* PtPdIn (010) surface (No. 12), 6.2 Å film: HSE06 work function 4.59 eV
* TiPdAl (10-10) surface (No. 194), 11.5 Å film: r2SCAN work function 4.88 eV
* Nb4AuAlC2 (P-6m2), (11-20) surface, 4.7 Å film: PBEsol work function 3.85 eV
* CuSe2 (copper diselenide), (10-10)-cut slab, about 10 Å thick, with Te for the outermost Se: N12 work function 4.40 eV
* Sc2CuGa2 (010) surface (No. 12), 6.2 Å film: HSE06 work function 4.08 eV
* WIr2Ga (110) surface (No. 123), 6.0 Å film: PBEsol work function 4.92 eV
* Ti6Al2C (Fm-3m), (111) surface, 14.1 Å film: PBEsol work function 4.36 eV
* Zr3FeCu (100) surface (No. 12), 7.8 Å film: r2SCAN+rVV10 work function 2.91 eV
* Sr2Zn6Ga3 (P-62m), (10-10) surface, 20.0 Å film: rev-vdW-DF2 work function 3.42 eV
* LaZnSi (P-6m2), (11-20) surface, 23.0 Å film: rev-vdW-DF2 work function 3.63 eV
* HfZrTaSe6 (No. 146), ultrathin sheet, 2 layers: rev-vdW-DF2 work function 5.20 eV
* Sc2N, (001)-cut slab, about 7 Å thick: vdW-DF3-opt1 work function 3.05 eV
* CuGe2As3 (010) surface (No. 9), 17.8 Å film: PBEsol (remark: doubtful) work function 4.63 eV
* Y3Au2Zn (110) surface (No. 123), 7.5 Å film: PBEsol work function 3.46 eV
* Mg3PdIn, (001)-cut slab, about 9 Å thick (on the ordered crystal's own axes), with Al for the outermost In: PBEsol work function 3.82 eV
* Hf6GaBi2 (10-10) surface (No. 189), 19.7 Å film: LDA work function 4.05 eV